DFT results

the gas-phase dissociative ionization e⁻ + Si(nPr) → Si + nPr⁺ (rearranged) + 2 e⁻ was studied in PBE0-D3(BJ)//ωB97X-D3(BJ) (remark: not checked against measurements), where its thermochemical threshold energy at 0 K equals 10.00 eV.

Within ωB97M-V//ωB97X-D3(BJ), the gas-phase dissociative electron attachment e⁻ + SiH2(nBu) → SiH2 + nBu⁻ (remark: not checked against measurements) is found to have a thermochemical threshold energy at 0 K of 2.53 eV.

Within B2GP-PLYP-D3(BJ)//ωB97X-D3(BJ), the gas-phase dissociative ionization e⁻ + YH2(NH2) → YH(NH2)⁺ + H + 2 e⁻ (remark: not checked against measurements) is found to have a thermochemical threshold energy at 0 K of 8.74 eV.

Within r2SCAN-D4//ωB97X-D3(BJ), the capture of a free electron by vapor-phase AlCl2(NC4H8) with dissociation to AlCl2⁻ + NC4H8 (ligand: pyrrolidino) (remark: not checked against measurements) is found to have a thermochemical threshold energy at 0 K of 1.54 eV.

Within PBE0-D3(BJ)//ωB97X-D3(BJ), the gas-phase dissociative ionization e⁻ + PPhCl2 → PCl2 + Ph⁺ + 2 e⁻ (remark: not checked against measurements) is found to have a thermochemical threshold energy at 0 K of 11.55 eV.

Within r2SCAN-D4//ωB97X-D3(BJ), the gas-phase dissociative electron attachment e⁻ + GaMe(nPr) → Ga(nPr) + CH3⁻ (remark: not checked against measurements) is found to have a thermochemical threshold energy at 0 K of 1.62 eV.

Within B2GP-PLYP-D3(BJ)//ωB97X-D3(BJ), the gas-phase dissociative ionization e⁻ + MoFCl3 → MoCl3 + F⁺ + 2 e⁻ (remark: not checked against measurements) is found to have a thermochemical threshold energy at 0 K of 22.02 eV.

dissociative electron ionisation of an isolated HfCl3I molecule giving neutral HfCl3, I⁺ and 2 outgoing electrons was studied in PBE0-D3(BJ)//ωB97X-D3(BJ) (remark: not checked against measurements; includes a large, rough spin-orbit shift), where its thermochemical threshold energy at 0 K equals 14.06 eV.

the gas-phase dissociative electron attachment e⁻ + TiPhCl3 → TiPhCl2 + Cl⁻ was studied in B2GP-PLYP-D3(BJ)//ωB97X-D3(BJ) (remark: not checked against measurements), where its thermochemical threshold energy at 0 K equals 0.82 eV.

the gas-phase ion-pair formation e⁻ + BMe(OH)2 → B(OH)2⁺ + CH3⁻ + e⁻ was studied in PBE0-D3(BJ)//ωB97X-D3(BJ) (remark: not checked against measurements), where its thermochemical threshold energy at 0 K equals 11.30 eV.

Within CCSD(T)//ωB97X-D3(BJ), H⁻ production by DEA to gas-phase SeH(NCO) with Se(NCO) as the neutral fragment (remark: not checked against measurements) is found to have a thermochemical threshold energy at 0 K of 2.29 eV.

Within CCSD(T)//ωB97X-D3(BJ), the gas-phase dissociative electron attachment e⁻ + Ca(allyl) → Ca + allyl⁻ (remark: not checked against measurements) is found to have a thermochemical threshold energy at 0 K of 1.06 eV.

the gas-phase dissociative ionization e⁻ + SbMe2(SMe) → SbMe(SMe) + CH3⁺ + 2 e⁻ was studied in ωB97M-V//ωB97X-D3(BJ) (remark: not checked against measurements), where its thermochemical threshold energy at 0 K equals 12.14 eV.

Within B2GP-PLYP-D3(BJ)//ωB97X-D3(BJ), the gas-phase dissociative electron attachment e⁻ + SbH2Cl → SbH2 + Cl⁻ (remark: not checked against measurements) is found to have a thermochemical threshold energy at 0 K of -0.35 eV.

Within B2GP-PLYP-D3(BJ)//ωB97X-D3(BJ), dissociative electron ionisation of an isolated WOF molecule giving neutral WF, O⁺ and 2 outgoing electrons (remark: not checked against measurements) is found to have a thermochemical threshold energy at 0 K of 21.61 eV.

Within ωB97M-V//ωB97X-D3(BJ), dissociative attachment of an electron to an isolated SnF4(thf) molecule to give atomic fluorine and a SnF3(thf)⁻ anion made up of loosely bound fragments (thf: tetrahydrofuran) (remark: not checked against measurements) is found to have a thermochemical threshold energy at 0 K of 1.02 eV.